Simulation summary

TlGaO$_{3}$ (C2/m)
functional: DFT-HSE06
magnetic moment: 0.00 μB/atom

Hf$_{6}$Ta$_{3}$Sn$_{4}$C$_{6}$ (P$\bar{3}$m1)
functional: DFT (LDA)
magnetic moment: 0.00 μB/atom

Hf$_{3}$ZnO (Cmcm)
functional: DFT-r2SCAN
magnetic moment: 0.00 μB/atom

HgAu7TcSb7F48 (P-1)
functional: r2SCAN+rVV10
remark: the magnetic order is undecided
magnetic moment: 0.05 μB/atom

β-Mn-type Mo$_{3}$Re$_{2}$C
functional: DFT-r2SCAN
magnetic moment: 0.00 μB/atom

MgCoGa$_{2}$ (I4/mmm)
functional: DFT-r2SCAN
magnetic moment: 0.00 μB/atom

BSe (P$\bar{3}$m1)
functional: DFT-HSE06
magnetic moment: 0.00 μB/atom

Ba$_{24}$Th$_{7}$TiS$_{56}$ (Amm2)
functional: r2SCAN+rVV10
magnetic moment: 0.00 μB/atom

Sr9Ho2Bi2Se9 (C2/m)
functional: DFT-r2SCAN
remark: 4f moments left out
magnetic moment: 0.00 μB/atom

Ag (C2/m)
functional: r2SCAN+rVV10
magnetic moment: 0.00 μB/atom

LuScC (F$\bar{4}$3m)
functional: DFT-r2SCAN
magnetic moment: 0.00 μB/atom

schafarzikite-type MgSb$_{2}$O$_{4}$
functional: DFT-HSE06
magnetic moment: 0.00 μB/atom

KAcONH (R3m)
functional: DFT-r2SCAN
magnetic moment: 0.00 μB/atom

LaMgGe (Cmcm)
functional: DFT-r2SCAN
magnetic moment: 0.00 μB/atom

Mg$_{5}$SnV$_{12}$O$_{36}$ (C2/m)
functional: DFT-r2SCAN
magnetic moment: 0.00 μB/atom

KLaCu$_{2}$Sb$_{2}$S$_{6}$ (Pmn2$_{1}$)
functional: r2SCAN+rVV10
magnetic moment: 0.00 μB/atom